BaAg2TiS4 (I222, no. 23) | r2SCAN meta-GGA | ε_elec from r2SCAN 7.22